DFT results

At the r2SCAN+rVV10 level, the etch step F2(g) → 2 F (near the surface, with no covalent bond to it), with none of the surface's bonds parted, where F isn't free, but shares its unpaired electron with O, 2.0 Å away (the first reaction of F2 near the Si-O back bond of (*O)SiF3; once the site has reacted with 2 HF) on crystalline SiO2 in the α-cristobalite form, (101) face, with 4.9 F atoms/nm² (1.63 nm² cell) (remark: its electronic state is in doubt) shows a Bader atomic charge of the reacting silicon atom in the transition-state structure of 3.39 e and a Bader atomic charge of the reacting oxygen atom in the transition-state structure of -1.67 e.

According to r2SCAN+rVV10, the reaction Mo(CO)6 → MoC6O6(NH2)* (in which the surface's Si-N bond parts, with what it took from the surface in brackets) at a full inhibitor layer of methanesulfonic acid (bound by MeSO3H + NH2* → CH3SO3* + NH3; 3.4 per nm²) on NH2/NH-terminated amorphous Si3N4 (4.3 NH2/nm², 4.3 NH/nm²) (1.16 nm² cell) (remark: an unconfirmed saddle; one patch of a glass that a learned potential made; the slab has a lower form) has a QTAIM charge of the reacting Si atom at the transition state of 3.18 e, a QTAIM charge of the reacting N atom at the transition state of -1.73 e, a QTAIM charge of the reacting C atom at the transition state of 0.95 e and a QTAIM charge of the reacting O atom at the transition state of -1.28 e.